Simulation summary

| crystal | space group | system | functional | remark | result |
|---|---|---|---|---|---|
| wurtzite GaN | - | complex of Fe on the Ga site and Mg on the Ga site, charge 0, spin 2, about Cs symmetry, nucleus: Fe with 4 N at 1.85 to 1.93 Å, part of the defect and with the most spin | HSE06 | transition-metal guests' couplings missed their lab check; the orbital term is left out, and may be large | principal component of the ⁵⁷Fe hyperfine tensor (smallest in absolute value) -12.0 MHz; ⁵⁷Fe hyperfine coupling constant A_2 (principal values A_1, A_2, A_3 in order of magnitude) -13.7 MHz; largest-magnitude principal component of A(⁵⁷Fe) -17.4 MHz; core contribution to A_iso(⁵⁷Fe) -30.8 MHz |
| clean β-Si3N4(0001) surface | - | O atom (bonded to C; O-C 1.13 Å) of intact adsorbed Mo(CO)6, adsorbed at a surface density of 0.67 × 10¹⁴ per cm² | r2SCAN ΔSCF on r2SCAN+rVV10 geometries | its lab check passed, but had no case like this; the surface is metastable, as it has a lower form; at best metastable, as a reacted form is lower; less sure, as electrons probably drifted into a level that the hole pulls down | O 1s core ionization energy (relative to the vacuum level of the surface with no adsorbate, calibrated using one experimental peak) 539.81 eV |
| amorphous Ga-Zn oxide (Ga:Zn = 1:5) | - | Ga atom (bonded to 4 O; 3.43 Å from the defect) (the lower in shift of 2 such) at interstitial H (charge -1; as a hydroxyl; nearest metals Ga at 2.3 Å, Zn at 2.6 Å, Zn at 2.7 Å, Ga at 2.7 Å and Ga at 3.4 Å) | r²SCAN | not checked against measurements; a learned potential made the glass; metals trap two of the electrons, and in HSE06 such forms are almost never as stable as charge +1; without the cell's charged background, about 0.2 eV higher per unit of positive charge; with the core hole its sign may differ | initial-state ΔBE(Ga 1s) vs. the Ga mean in the defect-free film -0.36 eV; initial-state Ga 1s core-level binding energy shift relative to the same atom in the defect-free structure -0.06 eV |
| the third transition state in the aqueous cleavage of the Si-N bond of Si(OSiH3)3-NHSiH3 (a cluster model of silicon oxynitride) by HF2⁻ with NH4⁺ | - | 3 further explicit waters, etchant at 1 mol/L, its parts already together, associative path; at this point: Si-N breaks | B3LYP-D4/C-PCM | - | d(Si–N) for the bond to the leaving group 2.528 Å; imaginary-mode frequency ν_i (magnitude) 152 1/cm |
| Cl-terminated Si0.5Ge0.5(100)-(2×1) surface with one Cl per dimer atom | - | etch step H(g) → H (on its neighbour Si), with the surface's Si-Si parted (the first reaction of H• near the Si-Si back bond of (*GeCl)(*Si)2SiCl), near the site: one Si atom starts bonded to Si at 2.36, Si at 2.36, Si at 2.39, Ge at 2.41 Å, 1.22 nm² cell | transition-state theory on RPBE//r2SCAN+rVV10 | r2SCAN+rVV10 missed its lab check on barriers; another bond may react more easily; one random arrangement of the alloy; semilocal DFT tends to lower or remove radicals' barriers; the saddle may be that of another motion | log10 of the rate of passing over the activation barrier in s⁻¹ per available site, gas reactant at 1 Torr, 25 °C 1.7; log10 of the rate of passing over the activation barrier in s⁻¹ per available site, gas reactant at 1 Torr, 250 °C 3.3; log10 of the rate of passing over the activation barrier in s⁻¹ per available site, gas reactant at 1 Torr, 600 °C 4.1 |
| Si–H oxidation in Si(SiH3)2F–H (Si model cluster) by ClO⁻(aq) | - | stepwise oxidative pathway, 1 M etchant, 3 added explicit waters | PBE0-D3(BJ)/SMD//B3LYP-D4 | this method missed its lab check; only the oxidant's O transfer was searched, and its Cl transfer may be much faster | ΔG‡ at 25 °C (maximum rise in G from the reactants or any prior minimum) 40.6 kJ/mol; lg(k/s⁻¹) per bond from Eyring theory at 25 °C and c(etchant) = 1 mol/L 5.7 |
| europium-doped ZrO2 in the polar Pca2_1 phase, Eu on 12.5% of cation sites with compensating V_O on 3.12% of O sites | - | fully relaxed Zr28Eu4O62 supercell, one special quasi-random structure | r2SCAN+rVV10 | not checked against measurements; a more distorted form of the stress-free polar phase is lower | unit-cell parameter a 5.297 Å; b-axis lattice constant 5.113 Å; unit-cell parameter c 5.172 Å |
| m-HfO2 | - | complex of Si on the Hf site and W on the Hf site, total magnetic moment 2 μB for q = 0 and 1 μB for q = -1, metastable configuration at q = -1 | r²SCAN | the host also self-traps holes; such energies were too low in their lab check | vertical luminescence energy for valence-band hole capture, initial defect charge -1 3.22 eV |
| WSi2 | I4/mmm, No. 139 | diffusion of interstitial He, slowest direction, parallel to [001] | r2SCAN + harmonic transition-state theory | not checked against measurements; most of the impurity would be trapped at vacancies, so a measured diffusivity would be lower | log₁₀[D(100 °C)/(m² s⁻¹)] -24.9; log₁₀[D(400 °C)/(m² s⁻¹)] -16.1; log₁₀[D(800 °C)/(m² s⁻¹)] -12.1; Arrhenius activation energy E_a of diffusion at 400 °C 1.45 eV; log10 of the diffusion pre-exponential factor D_0 (m²/s) at 400 °C -5.3 |
| solid Zr(C11H19O2)4 (C11H19O2 has SMILES CC(C)C(=O)C=C([O-])CC(C)(C)C) | - | molecular crystal, space group C2/c, Z = 2 in the primitive cell, hypothetical structure based on the Hf analogue | rev-vdW-DF2 | this method missed its lab check on differences between like compounds | change in zero-point vibrational energy (ZPVE) upon sublimation -2.9 kJ/mol |
| Pca2_1 ZrO2 (011) slab in vacuum (8 cation layers) | - | polar axis [001], (1×2) surface cell of 76 Å² with 1 × (OH⁻ adsorbed on the P+ surface, H⁺ on the P− surface) | r2SCAN on r2SCAN+rVV10 geometries | not checked against measurements; includes the effect of the field from its faces' net charge; the bare film is only metastable | reaction energy relative to the bare film per pair of charges added to the surfaces, with uptake of H2O (negative if favorable) -3.264 eV |
| Si3N4/Al0.25Ga0.75N structure with polar interfaces | - | N atom (bonded to 3 Si at 1.66 to 1.76 Å; 5.3 Å from the defect's centre; 5.4 Å into the amorphous Si3N4 from the interface at the metal face (0001) of Al0.25Ga0.75N) at an N vacancy (charge 0; spin moment 1 μB; 3.7 Å into the amorphous Si3N4 from the interface at the N face (000-1) of Al0.25Ga0.75N) in a stack | HSE06 ΔSCF | atoms' shifts narrowly missed their lab check; one small model of the interface; the mean of any spin-split line; the carrier is trapped on other atoms nearby | ΔBE (N 1s, same atom, with defect minus without) 0.09 eV |
| amorphous GaZnO_x (Ga/Zn = 2/1) | - | Ga atom (neighbours O at 1.81, 1.89, 2.10 and 2.14 Å; H at 1.60 Å; nearest metal Ga at 2.96 Å; 1.6 Å from the defect) at interstitial H (charge -1; as H on metal; nearest metals Ga at 1.6 Å, Zn at 1.8 Å, Ga at 2.9 Å, Ga at 3.2 Å and Zn at 3.2 Å) | LAK on r2SCAN geometries | such values missed their lab check; a learned potential made the glass; usually not the lowest form at this charge | ⁷¹Ga quadrupolar coupling constant C_Q -31.8 MHz; quadrupolar asymmetry parameter η_Q 0.53 |
| ordered In0.5Ga0.5As | - | As PKA, zinc blende with CuAu ordering, recoil atom bonded to 2 Ga and 2 In, 144-atom cell, T = 0 K, recoil along [-1 0.89 0.53], 12° away from the closest nearest-neighbour bond direction, passing 0.5 Å from the Ga atom 2.4 Å ahead, one MD trajectory, recoil energy 10.9 eV | r2SCAN molecular dynamics | - | PKA displacement magnitude Δr(t = 679.79 fs) 0.25 Å |
| amorphous SiO2 covered with Si-CH3 at 4.1 per 100 Å² | - | one impact of a neutral 35 eV Ar atom, normal incidence, aimed at a point 0.1 Å from the middle of the widest gap between the top atoms, trajectory passing 1.83 Å from an O atom 1.7 Å below the top and 1.53 Å from an O atom 2.5 Å below the top, slab at 0 K, at peak force on the projectile | r2SCAN molecular dynamics | one trajectory, not a mean; a learned potential made the glass | instantaneous force on the projectile 33.7 eV/Å; distance between the projectile and the nearest O atom 1.64 Å; height of the topmost host atom minus that of the projectile 2.53 Å |
| otherwise saturated H/Si(110) surface | - | reaction SnH3* + H* → SnH2* + H2(g) (elimination from an adsorbed fragment; the group's H leaves with the other site's H) at two bonded surface atoms (Si-SnH3 and Si-H), cell area 1.25 nm² | r2SCAN+rVV10 | not checked against measurements | reaction energy to the separated products, at the best site found 1.33 eV |
| the reaction chd* → cyclo[CH2CHCHCHCHCH]* + H* on Mo(110) precovered with 10.7 CO per nm² | - | 1.12 nm² cell, chd: 1,3-cyclohexadiene | RPBE//rev-vdW-DF2 | any barrier to entering the layer is left out | transition-state energy relative to the gas-phase reactant 3.55 eV |
| zircon (ZrSiO4) | - | Pt on the Si site | DD-RSH-CAM | - | minimum Pt–O interatomic distance in charge state +2 1.81 Å; Δr(Pt) from the lattice site, q = +2 0.43 Å; minimum Pt–O interatomic distance in charge state +1 1.82 Å; Δr(Pt) from the lattice site, q = +1 0.02 Å; minimum Pt–O interatomic distance in charge state 0 1.85 Å; Δr(Pt) from the lattice site, q = 0 0.07 Å |
| Mo(C6H6)2(NH3)_ads → Mo(C6H6)(NH3)_ads + C6H6_ads on Mo2N(001) (β phase, Mo/N surface termination) | - | - | RPBE//rev-vdW-DF2 | an adsorbate's ring lies on the surface, and has nearly left its metal | forward activation barrier from the adsorbed reactant 0.57 eV |
| 5-atom Zn cluster on TiN(111) terminated by a complete F layer at the positions of the next N layer | - | lowest-energy structure found, unreacted with the surface | r2SCAN+rVV10 | this method missed its lab check; a larger cell may hold a lower, longer shape; an idealized termination | E_b/n relative to isolated adatoms (positive = attractive) 0.34 eV; single-atom removal energy, referenced to an isolated adatom on the surface 0.34 eV; formation energy per atom with respect to bulk metal 1.23 eV; cluster binding energy per atom with respect to atoms in vacuum (> 0 if bound) 0.45 eV; energy to split into supported clusters of 3 and 2 atoms 1.06 eV |
| the reaction Ir(MeCp)(chd)* → Ir(chd)* + (MeCp)* on Ir(211) precovered with 7.7 CO per nm² | - | 1.82 nm² cell, chd: 1,3-cyclohexadiene | harmonic transition-state theory on optB88-vdW//rev-vdW-DF2 | the same calculation in rev-vdW-DF2 missed its lab check on clean surfaces' barriers; any barrier to entering the layer is left out; may be too fast, as any rise to the separated fragments isn't counted | log10 of the unblocked reaction probability per gas-surface encounter at 300 °C (no blocking by the layer) 0.0 |
| decomposition of surface-bound SiBrCH3 to surface-bound CH3 and SiBr on silicon-terminated Mo5Si3(110) | - | - | rev-vdW-DF2 | this method missed its lab check | forward activation barrier from the adsorbed reactant 1.58 eV |
| clean (10-10) surface of wurtzite ZnO | - | F atom (in ClF2; bonded to Cl) of reacted ClF3 (split into ClF2 (on O and Zn) and F (on Zn)), adsorbed at a surface density of 0.75 × 10¹⁴ per cm² | r2SCAN on r2SCAN+rVV10 geometries | other products may be lower | ground-state Bader charge of F -0.50 e |
| ScAl | Pm-3m | Ag on Al's site | optB86b-vdW on r2SCAN geometries | not checked against measurements | solution energy of Ag relative to bulk Ag and bulk Al 0.39 eV |
| clean Rh(111) | - | ordered monolayer of the sulfonic acid C8H18O3S (R-SO3H → RSO3* + ½ H2, R = octyl), 4.6 molecules/nm², 2 per cell | rev-vdW-DF2 | this kind of calculation missed its lab check; such changes were mostly too negative | ΔΦ -1.50 eV |
| O vacancy near the (1-100)-oriented 4H-SiC/SiO2 interface | - | site in the amorphous SiO2 film, 4.4 Å off interface 1, CN = 2 (Si) | r²SCAN | one site in one model; one charge is only metastable; the same calculation in HSE06 missed its lab check | trap energy E_T − E_V for the +1/0 transition, with E_V of 4H-SiC -0.32 eV |
| sphalerite-type CdTe | - | Ru on the Cd site, total spin moment of 0 μB in the +2 charge state and 1 μB in the +1 charge state | HSE06 | from an extrapolated curve; such barriers missed their lab check, and real ones can be far lower | classical activation energy for electron capture at charge +2, from the CC diagram 1.04 eV |
| CoAl | Pm-3m, No. 221 | aluminum atoms randomly occupying cobalt lattice sites, 24% of Co sites or 11.8 defects per 100 total sites, initial magnetic moments parallel | PBEsol | - | typical Co–Co NN distance 2.86 Å; typical interatomic distance from cobalt to the closest aluminum atom 2.41 Å; typical Al–Al NN distance 2.58 Å |
| bare TiC(100) | - | ordered monolayer of the amine C4H11N (R-NH2 → RNH2*, R = butyl), 5.36 molecules per nm², 1 per cell | BEEF-vdW on rev-vdW-DF2 geometries | this kind of calculation missed its lab check; such changes were mostly too negative | ΔΦ -2.54 eV |
| amorphous InGaO_x (In/Ga = 1/2) | - | O atom (bonded to 3 Ga; 2.91 Å from the defect) at an O vacancy (charge +2; the missing O was bonded to 3 Ga; nearest metals Ga at 2.1 Å, Ga at 2.4 Å, Ga at 2.5 Å, In at 3.2 Å and Ga at 3.3 Å) | LAK on r2SCAN geometries | such values missed their lab check; a learned potential made the glass | ¹⁷O C_Q 4.79 MHz |
| Pd2Al3 | P-3m1, No. 164 | O in an interstitial position, forcing a single Pd atom off its regular site | r²SCAN | - | distance of the O defect from the nearest ideal Pd lattice position 1.37 Å |
| Sb2Te3 | R-3m, No. 166 | tetradymite structure, [10-10] tension, transverse and shear stresses relaxed | r2SCAN+rVV10 | past the first instability in r2SCAN+rVV10 | d(Sb–Te) of the most stretched bond at tensile strain ε = 20% 3.365 Å; d(Sb–Te) of the most stretched bond at tensile strain ε = 22.5% 3.433 Å; d(Sb–Te) of the most stretched bond at tensile strain ε = 23.5% 3.485 Å; d(Sb–Te) of the most stretched bond at tensile strain ε = 25% 3.557 Å; d(Sb–Te) of the most stretched bond at tensile strain ε = 27.5% 3.700 Å |